formula	space group	system	functional	remark	result
H-capped Si(111) (every first-layer Si bearing a single H)	-	ordered monolayer of the alkene C8H3F5 (Si-H* + R-CH=CH2 → Si-CH2CH2R*, R = pentafluorophenyl)	r2SCAN+rVV10 on rev-vdW-DF2 geometries	this kind of calculation missed its lab check	energetically most favorable coverage on a per-molecule basis (out of 2.61, 3.13 and 3.91) 3.91 molecules/nm²
amorphous In-Zn oxide (In:Zn = 1:3)	-	H atom (neighbours Zn at 1.60 Å (which has 2 O), Zn at 1.70 Å (3 O); nearest O at 2.17 and 2.61 Å) at an O vacancy with one H 2.5 Å away (charge -1; as H on metal; the missing O was bonded to 1 In and 3 Zn; the metals nearest to the vacant site are Zn at 1.5 Å, Zn at 1.7 Å, In at 2.1 Å, Zn at 2.1 Å and Zn at 3.1 Å)	LAK on r2SCAN geometries	such values missed their lab check, which had only other elements; a learned potential made the glass; it may ionize in a larger cell; metals trap two of the electrons, and in HSE06 such forms are almost never as stable as charge +1	NQCC C_Q for ²H 0.066 MHz; quadrupolar asymmetry 0.44
tetragonal SrTiO3(001) (clean, TiO2-terminated)	-	etch step *TiCl + HCl(g) → *TiCl-Cl + H (on 1 O) (HCl splitting its H-Cl bond; once the site has reacted with 1 HCl), 1.21 nm² surface cell	RPBE//r2SCAN+rVV10	not checked against measurements; a higher saddle may lie on the way; other bonds change too; the product isn't quite the equation's; the saddle covers only a later part of the step; the saddle covers only part of the step; the saddle may be that of another motion	transition-state energy relative to the final state, ETS − EFS 1.02 eV
monoclinic ZrO2	P21/c	Co migration by the interstitial mechanism, path: the lowest for long-range travel within one plane, charge +3	PBEsol	a change of spin could lower the barrier; a rival form or path lies close; the supercell may bias an open shell's anisotropy; not checked against measurements	slope of migration energy vs. tensile biaxial strain in the (001) plane -24 meV/%; strain coefficient of the migration energy under uniaxial tension along [100] -63 meV/%
non-crystalline In–Ga–Zn oxide with [In]:[Ga]:[Zn] = 1:4:1	-	O atom (bonded to 3 Ga and 1 Zn; to 2 Ga and 1 Zn without the defect; 3.34 Å from the defect) at interstitial H (charge -1; as a hydroxyl; nearest metals Ga at 2.5 Å, Zn at 2.5 Å, Ga at 2.5 Å, Ga at 2.5 Å and Ga at 2.7 Å)	r2SCAN	such values missed their lab check; a learned potential made the glass; metals trap two of the electrons, and in HSE06 such forms are almost never as stable as charge +1; includes a lasting rearrangement of the glass	C_Q(¹⁷O) -1.94 MHz; quadrupolar asymmetry 0.07
the gas-phase ligand exchange HfCl4 + In(CH3)3 → Hf(CH3)Cl3 + In(CH3)2Cl	-	-	transition-state theory with Eckart tunneling on ωB97M-V//ωB97X-D3(BJ)	not checked against measurements; overstated, as the saddle lies below the reactants	base-10 logarithm of the limiting high-pressure rate constant k∞ in cm³ molecule⁻¹ s⁻¹ at 100 °C -12.6; base-10 logarithm of the limiting high-pressure rate constant k∞ in cm³ molecule⁻¹ s⁻¹ at 200 °C -13.0; base-10 logarithm of the limiting high-pressure rate constant k∞ in cm³ molecule⁻¹ s⁻¹ at 300 °C -13.3; base-10 logarithm of the limiting high-pressure rate constant k∞ in cm³ molecule⁻¹ s⁻¹ at 400 °C -13.5
loss of one H atom from adsorbed CH3CHO to the Pt(111) surface, leaving CH3CO* and H*	-	-	rev-vdW-DF2	this method missed its lab check	barrier height from the adsorbed reactant to the transition state 0.11 eV; saddle-point energy with respect to the gaseous reactant -0.49 eV
Ir(111), with a quarter layer of O in fcc hollows (2×2)	-	Cl atom (bonded to Ir of the surface) of reacted NbCl5 (split into Cl4Nb (on Ir and O) and Cl (on Ir)), coverage 0.98 per nm²	r2SCAN ΔSCF on r2SCAN+rVV10 geometries	its lab check passed, but had no case like this; other products may be lower	Cl 2p3/2 binding energy (referenced to the Fermi level, calibrated to one measured line) 196.73 eV
an As vacancy near the interface of pseudomorphic In0.5Ga0.5P on GaAs(001)	-	7.7 Å into the GaAs from interface 1, at a site bonded to 4 Ga	HSE06	one site in one model; this method missed its lab check	disproportionation energy U_eff for 2 D^q → D^(q+1) + D^(q−1), q = +2 -0.32 eV; disproportionation energy U_eff for 2 D^q → D^(q+1) + D^(q−1), q = +1 0.98 eV; disproportionation energy U_eff for 2 D^q → D^(q+1) + D^(q−1), q = 0 -0.14 eV
hexagonal gallium nitride	-	complex formed by Sc substituting for Ga and Zn substituting for Ga, charge 0, spin 1/2, about Cs symmetry, nucleus: Ga with 4 N at 1.93 to 1.96 Å, 1.95 Å from the atom with the most spin	r2SCAN on HSE06 geometries	-	⁶⁹Ga quadrupolar coupling constant CQ 11.4 MHz; Voronoi spin population of the atom -0.005 electrons
a shorted capacitor of wurtzite Al0.86Sc0.14N (0001) between V-ended VN(111) electrodes	-	8 cation planes thick, ordered alloy with zigzag chains of the rarer cation, rock-salt VN strained to fit the film, abrupt single-domain model	RPBE on r2SCAN+rVV10 geometries	the same calculation in HSE06 missed its lab check	electron injection barrier at the electrode from which the polarization points away 1.01 eV; electron injection barrier at the electrode to which the polarization points 1.89 eV; EF − EV at the interface that the polarisation points away from 2.55 eV; hole Schottky barrier height with polarization pointing toward the interface 1.67 eV
amorphous Ga-Zn oxide (Ga:Zn = 1:5)	-	Zn atom (bonded to 4 O; 2.40 Å from the defect) at interstitial H (charge -1; as a hydroxyl; nearest metals Zn at 2.3 Å, Zn at 2.3 Å, Ga at 2.4 Å, Zn at 2.4 Å and Zn at 2.6 Å)	r2SCAN	such values missed their lab check; a learned potential made the glass; it may ionize in a larger cell; metals trap two of the electrons, and in HSE06 such forms are almost never as stable as charge +1	⁶⁷Zn NMR quadrupolar coupling parameter C_Q 15.4 MHz; quadrupolar asymmetry 0.71
SiHCl3 adsorbed on hydroxylated hexagonal La2O3(0001) with 10.0 OH per nm²	-	adsorbed without dissociation, 0.83/nm²	r2SCAN+rVV10	one of several forms of this termination; the surface is metastable, as it has a lower form; at best metastable, as a reacted form is lower in r2SCAN+rVV10	Q_Bader(adsorbate), net 0.00 e; vacuum-level change caused by the adsorbate 1.71 eV
glassy GeSe2	-	one H2 molecule, most stable site in a single supercell, center 3.45 Å from the nearest unperturbed host atom, shortest guest–host distance d(H–Se) = 3.25 Å	PBE0-D3(BJ) on r2SCAN+rVV10 geometries	not checked against measurements; a learned potential made the glass	energy of solution from the gas phase (negative if energetically favourable) -0.16 eV
HI adsorbed on Al-terminated D023-ZrAl3(110)	-	-	detailed balance with unit sticking on r2SCAN+rVV10//rev-vdW-DF2	the same calculation in rev-vdW-DF2 missed its lab check on binding energies; some starts fell apart, so it may be short-lived	log10 of the desorption rate constant in s⁻¹ at 200 °C 11.0; log10 of the desorption rate constant in s⁻¹ at 300 °C 11.6; log10 of the desorption rate constant in s⁻¹ at 400 °C 12.0
wurtzite aluminum nitride	-	complex formed by Ge substituting for Al and Si substituting for Al, charge -1, spin 1/2, about Cs symmetry, nucleus: Al with 4 N at 1.83 to 1.95 Å, 3.24 Å from the atom with the most spin, mean of 2 alike	DD-PBE0 on HSE06 geometries	this charge is never the stable one	²⁷Al quadrupolar coupling constant 3.62 MHz; Voronoi spin population of the atom 0.005 electrons
MgO	Fm-3m	Na on Mg's site next to interstitial H, charge 0, Cs symmetry, local vibrational mode: the 2nd highest of 3, a bend or wag of H across its bond to O	r2SCAN	-	kinetic energy distribution (KED) fraction for the H atom in the defect 0.94; kinetic energy distribution (KED) fraction for the Na atom in the defect 0.03; angle of the mode eigenvector to a ⟨111⟩ axis at the defect's hydrogen atom 6 deg
surface reaction SiH2I2(ads) → SiHI2(ads) + H(ads) on Co/Si-terminated CoSi(100) initially covered with CO at 3.4 per nm²	-	surface cell area 1.17 nm²	rev-vdW-DF2	this method missed its lab check on clean surfaces' barriers	reverse reaction barrier with respect to separately adsorbed products 0.25 eV; saddle-point energy with respect to the gaseous reactant -2.12 eV
clean GaAs(111)A-2×2	-	reaction Al(CH3)3(g) → Al(CH3)2* + CH3* (dissociative adsorption; Al(CH3)2 goes to the As atom and CH3 to the Ga atom) at two bonded surface atoms (bare Ga and bare As), 1.66 nm² cell	rev-vdW-DF2//r2SCAN+rVV10	r2SCAN+rVV10 missed its lab check on barriers	activation barrier relative to the adsorbed state 0.16 eV; ETS − E(separated reactants) -0.45 eV; reverse barrier height Eb,rev 0.52 eV; max(Ej − Ei) over all states i and later states j of the reaction path 0.16 eV
aqueous [Ge(C2H4O2)(OH)(H2O)]⁺ ion	-	distorted trigonal pyramidal, singlet, ligand bound by 1 carboxyl O, protonated at carboxyl O; ligand, in any protonation state: acetate	B3LYP-D4/C-PCM with no outer waters	-	harmonic wavenumber of the highest-frequency mode 3771 1/cm
transition state of the gas-phase protolysis Sc(Me-amd)3 + H2O2 → Sc(Me-amd)2(OOH) + HMe-amd	-	singlet path; HMe-amd: N,N'-dimethylacetamidine, Me-amd: N,N'-dimethylacetamidinate	ωB97X-D3(BJ)	-	imag. freq. (abs. value) 423 1/cm; net Hirshfeld charge on the first reactant moiety 0.03 e
gaseous ZnMe2(NCMe)	-	name: (acetonitrile)dimethylzinc	binary-encounter-Bethe (BEB) theory on Hartree-Fock orbitals with an ωB97M-V threshold	this method missed its lab check	total electron ionization (EI) cross-section maximum 15.2 Å²
the gas-phase abstraction Ir(Me-amd)(CO)2 + Cl → Ir(CH3NC(CH3)NCH2)(CO)2 + HCl	-	Me-amd: N,N'-dimethylacetamidinate	ωB97X-D3(BJ)	-	entropy of reaction at 298 K and 1 bar 7.4 J/(mol K); ΔZPE_rxn -14.0 kJ/mol
HfSiO4	I41/amd	interstitial Pt	DD-RSH-CAM	a lower state may be missing; spin-orbit coupling matters here, and is left out; less sure for a partly filled d or f shell; this method missed its lab check	double donor level (2+/+) above Ev 4.02 eV; double donor level (2+/+) below Ec 4.87 eV; donor level (+/0) above Ev 4.32 eV; donor level (+/0) below Ec 4.58 eV; transition level (0/2−) above Ev 6.33 eV; transition level (0/2−) below Ec 2.57 eV
a-Al2O3 (7.2 OH/nm²)	-	F atom (in a molecule with no bond to the surface; bonded to C; one of 8 alike) of intact adsorbed octafluorocyclobutane, coverage 0.90 × 10¹⁴ cm⁻²	r2SCAN on r2SCAN+rVV10 geometries	one small patch, and a learned potential made the glass; the surface is metastable, as it has a lower form; a bond of the surface opens	Bader effective charge of fluorine in the ground state -0.66 e; final-state partial charge on F from Bader analysis, including the charge of the core hole 0.05 e; change in adsorbate Bader electron population from the ground state to the core-hole state (overestimates electron transfer) 0.05; full span of initial-state F 1s XPS shifts within the set of like atoms (highest − lowest) 0.39 eV
the reaction CH3CH(CH2)NH2* → CH2CH(CH2)NH2* + H* on Al-terminated NiAl(100)	-	-	optB88-vdW//rev-vdW-DF2	the same calculation in rev-vdW-DF2 missed its lab check	barrier height from the adsorbed reactant to the transition state 1.44 eV
TaC (tantalum carbide)	Fm-3m, cubic	(110)[1-10] shear loading, all other σij = 0	r2SCAN	not checked against measurements; in r2SCAN an instability sets in before the peak	engineering shear strain γm corresponding to the stress maximum 19.8 %
HfZrO4 (HZO)	P-1, triclinic	Pt interstitial, alloy with an ordered atomic arrangement	r2SCAN with HSE06 band edges	a lower state may be missing; spin-orbit coupling matters here, and is left out; less sure for a partly filled d or f shell; the host's gap may be too narrow	transition level (2+/0) above Ev 3.27 eV; transition level (2+/0) below Ec 2.11 eV; transition level (0/2−) above Ev 4.18 eV; transition level (0/2−) below Ec 1.19 eV
aqueous-phase Si–Cl bond breaking by F⁻ attack on a Si(SiH3)3–Cl cluster representing silicon after halogen etching	-	plus 3 explicit H2O, etchant conc. 1 M, proceeding associatively	ωB97M-V/SMD//B3LYP-D4	this method missed its lab check; no saddle was found, so a constrained structure stands in for it	G_rel(TS2) at 25 °C (Si–Cl bond rupture, isolated reactants = 0) -23.5 kJ/mol
amorphous InGaO_x (In/Ga = 1/5)	-	O atom (bonded to 1 In and 2 Ga; 3.35 Å from the defect) at an O vacancy holding one H (charge -1; as H on metal; the missing O was bonded to 3 Ga; nearest metals Ga at 1.7 Å, Ga at 1.8 Å, Ga at 2.2 Å, In at 3.2 Å and Ga at 3.4 Å)	r2SCAN	not checked against measurements; a learned potential made the glass; metals trap two of the electrons, and in HSE06 such forms are almost never as stable as charge +1; without the cell's charged background, about 0.2 eV higher per unit of positive charge; with the core hole its sign may differ	initial-state O 1s core-level shift (CLS) from the mean O binding energy in the defect-free film -0.60 eV; O 1s binding energy shift in the initial-state approximation, relative to the same atom without the defect -0.31 eV
substitutional carbon (C_O) with additional hydrogen near the a-Al2O3/a-InGa3Zn2O8 heterointerface	-	1.0 Å from interface 1 on the amorphous InGa3Zn2O8 side	HSE06	one site in one model; a metastable level; the glass itself may hold the carrier; the passivant doesn't stay bonded at the defect; includes a wider rearrangement of the stack; its depth differs with its charge; this method missed its lab check	ε(+2/+1) − E_VBM, a-InGa3Zn2O8 2.81 eV
solid La(C17H29)2(BH4) (C17H29 has SMILES CC(C)(C)c1cc(C(C)(C)C)[c-](C(C)(C)C)c1)	-	hypothetical molecular crystal built by substitution into the Dy analogue's structure, C2/c, 2 f.u. per primitive cell	PBE0-D4//rev-vdW-DF2	the same calculation in rev-vdW-DF2 missed its lab check on differences between like compounds; the molecule's bonding changes as it leaves the crystal	sublimation energy at 0 K without ZPE 120.9 kJ/mol; ΔH_sub(298 K) estimated as ΔE_static − 2RT 116.0 kJ/mol; D4 contribution to ΔE_sub (static) 157.4 kJ/mol